Calculations on CsEuTa2O7 (P4/mmm) with r2SCAN yield a mass density of 7.38 g/cm³, an energy relative to competing phases of 39 meV atom⁻¹, a cohesive energy per atom of 6.54 eV per atom and a Fermi-level density of states of 0.16 per eV per atom.

With r2SCAN+U, we obtain for Ba2SrCr2O8 (P1) a mass density of 5.03 g/cm³ and an energy relative to competing phases of 7 meV atom⁻¹.

Calculations on K2LiAlSb2 (P-4m2) with PBE yield a mass density of 3.30 g/cm³ and a cohesive energy per atom of 2.53 eV per atom.

With r2SCAN+D4, we obtain for C2N2Se2 (P2_12_12) a mass density of 2.89 g/cm³ and an energy relative to competing phases of 613 meV atom⁻¹.